DFT results

Ca3Y2Sb4 (space group P-3m1) | HSE06 hybrid DFT | calculated min. direct gap: 0.96 eV
Ca3Pd8Sn3 (space group Pm-3m) | r2SCAN meta-GGA | E_form: -0.56 eV atom⁻¹
NaSr2YSe4 (space group Cmmm) | r2SCAN meta-GGA | net spin moment: 0.00 μB/atom
LiCa3CCl3 (space group Pm-3m) | r2SCAN+rVV10 | density ρ: 2.52 g cm⁻³ | cohesive energy per atom: 3.93 eV atom⁻¹
La3W2N6 (space group I4/mmm) | r2SCAN meta-GGA | E_form: -1.30 eV atom⁻¹
PaIr2Ga (space group P63/mmc) | DFT (PBEsol) | PBEsol orientation-averaged coefficient of linear thermal expansion α at 300 K in the full quasiharmonic approximation: 9.2 ppm/K | fraction of the positive contribution to thermal expansion canceled by modes with negative Grüneisen parameters at 300 K (PBEsol): 0.0 %
Tl3VO4 (thallium(I) orthovanadate) (space group Imm2) | G0W0 with the Bethe-Salpeter equation (from r2SCAN) (remark: estimated for the indirect exciton, with the direct one at 3.51 eV) | calculated optical gap E_opt from G_0W_0 plus the Bethe-Salpeter equation: 3.33 eV
K2MnTeO6 (space group P-6m2) | r2SCAN+U | net spin moment: 0.00 μB/atom
Cs2RhH5 (space group Fmm2) | r2SCAN meta-GGA | density ρ: 3.33 g cm⁻³ | cohesive energy per atom: 2.56 eV atom⁻¹
cubic perovskite cesium calcium hydride, gap: G0W0, wavelength: 589, thickness: 500 | an independent-particle absorption spectrum (r2SCAN, shifted to G0W0's gap) | calculated blueshift of the optical absorption onset from the electronic band gap: 0.00 eV | polarization anisotropy of the absorption onset: 0.00 eV | linear absorption coefficient at a wavelength of 589 nm: 0.00 per μm | theoretical maximum solar cell efficiency for a film 500 nm thick: 0.0 % | n at 589 nm: 1.69 | optical birefringence at 589 nm: 0.000
BeSi2N2Br4 (space group P21) | r2SCAN meta-GGA | net spin moment: 0.00 μB/atom
Cs2SrSn4Se10 (space group P1) | r2SCAN+rVV10 | net spin moment: 0.00 μB/atom
Ba2RhIrN2 (space group I4/mmm) | r2SCAN+rVV10 | density ρ: 7.82 g cm⁻³ | formation energy with respect to competing phases: -56 meV atom⁻¹ | cohesive energy per atom: 5.27 eV atom⁻¹
RbErZnTe3 (space group Cmcm) | r2SCAN meta-GGA (remark: 4f moments left out) | net spin moment: 0.00 μB/atom
Ba3Sn2O5(OH)4 (space group C2) | r2SCAN+rVV10 | V/N: 12.0 Å³ per atom
BeB2C2 (space group I-42d) | DFT (PBE) | density ρ: 2.88 g cm⁻³ | formation energy with respect to competing phases: 149 meV atom⁻¹ | cohesive energy per atom: 6.36 eV atom⁻¹
Co7Ni (space group P-6m2) | r2SCAN meta-GGA | net spin moment: 1.64 μB/atom
ThMn2Fe2Si3 (space group P4mm) | the learned potential PET-OMATPES, at its own relaxed structure and not DFT's | V_0 (MLIP-relaxed structure): 16.05 Å³ per atom | ML-potential energy of formation for structures optimised with the same potential: -0.349 eV atom⁻¹ | formation energy with respect to competing phases, with relaxations and energies from the same ML interatomic potential: 152 meV atom⁻¹
pyrochlore Sm2Tc2O7 | r2SCAN meta-GGA | E_form: -2.71 eV atom⁻¹
Li2B4O7 (LTB) (space group C2) | r2SCAN meta-GGA | density ρ: 2.24 g cm⁻³ | formation energy with respect to competing phases: 62 meV atom⁻¹ | cohesive energy per atom: 6.17 eV atom⁻¹; vs experimental value: Li2B4O7 (I41cd): density = 2.42 g/cm³
Mg3FeAl9Si5 (space group P-62m) | r2SCAN meta-GGA | net spin moment: 0.00 μB/atom
RbC3F (space group R-3m) | r2SCAN+rVV10 | E_form: -1.06 eV atom⁻¹
VPt2Zn (space group P4/mmm) | r2SCAN meta-GGA | E_form: -0.63 eV atom⁻¹
Cs4Ni3IrO8 (space group Amm2) | r2SCAN meta-GGA | E_form: -1.27 eV atom⁻¹